Task: estimate the r2SCAN meta-GGA result for the complex formed by a phosphorus-for-silicon substitution and a silicon vacancy defect in 4H-SiC (4H polytype, charge 0, Cs symmetry, atom: the defect's P, with 4 C as neighbours) (remark: the ground state's spin is unsure).
Answer: single-atom (Einstein) wavenumber (stiffest axis, with all other atoms held) 524 cm-1, single-atom (Einstein) wavenumber (middle axis, with all other atoms held) 517 cm-1 and single-atom (Einstein) wavenumber (softest axis, with all other atoms held) 480 cm-1

Task: estimate the r2SCAN meta-GGA result for N on Si's site next to N on Si's site in diamond cubic Si (space group Fd-3m) (charge 0, D3d symmetry, atom: the other of the defect's two N, with 3 Si as neighbours).
Answer: single-atom (Einstein) wavenumber (stiffest axis, with all other atoms held) 615 cm-1, single-atom (Einstein) wavenumber (middle axis, with all other atoms held) 614 cm-1 and single-atom (Einstein) wavenumber (softest axis, with all other atoms held) 346 cm-1